K3MoNaO8W (space group P3m1, no. 156)
functional: WC
remark: doubtful: it includes the strain energy of another functional's geometry
excess enthalpy over a mechanical mixture of P-3m1 K3NaMo2O8 and P-3m1 K3NaW2O8: 0.125 meV atom⁻¹